formula & symmetry & case & theory & remark & result \\
\hline
Br-substituted InGaZnO4 (R3m, 2.78% of the O sublattice, 1.4×10²¹ cm⁻³) & - & Ga–Zn layer-segregated crystal, periodically repeated neutral dopant, mirror-only (m) site next to 1 Ga and 3 Zn, fixed undoped r2SCAN cell, no spin–orbit coupling & HSE06 on r²SCAN geometries & this method missed its lab check & conductivity effective mass along c (pristine host, rigid-band model, same electron density) 0.534 m_0; optical effective mass for E ⊥ c (pure host, rigid bands, equal electron count) 0.424 m_0 \\
homogeneous gas reaction in which WO2(CH3)Cl and Al(CH3)3 swap ligands to yield WO2(CH3)2 and Al(CH3)2Cl & - & - & ωB97X-D3(BJ) & - & new W–C bond length in the first product 2.11 angstrom; W–C Mayer bond order in the first product (new bond) 1.04; Hirshfeld charge of W in the first product 0.80 e; new Al–Cl bond length in the second product 2.11 angstrom; Al–Cl Mayer bond order in the second product (new bond) 1.14; Hirshfeld charge of the aluminum atom in the second product 0.58 e \\
initially bare TiN(100), with N replaced by 3 F at 1.4 per nm² & - & recoil ejection of Ti from the surface, outward normal kick, Ti site with 4 Ti-N and 1 Ti-F bonds to the surface, 2.04 Å down from the uppermost atom, 0.71 nm² surface cell at 0 K & r²SCAN & not checked against measurements; the free atom's calculated spin isn't the real one's & E_removal (neutral Ti to infinite separation, unrelaxed) 8.38 eV \\
HZO & Pc & Ta–F defect pair (Ta(Hf)–F(O)), polar orthorhombic phase, Hf and Zr in alternate (001) planes, charge -1, spin 1/2, on the O site with 2 Hf and 2 Zr at a mean 2.19 Å, about C1 symmetry, nucleus: Zr with 6 O at 1.99 to 2.29 Å and 1 F at 2.33 Å, 3.88 Å from the atom with the most spin & PBEsol on HSE06 geometries & hardly checked against measurements for such a metal; this charge is never the stable one; the isotropic part lacks core polarization & Zr-91 spin-dipolar hyperfine constant A_dip (A∥ = A_iso + 2A_dip) -1.03 MHz \\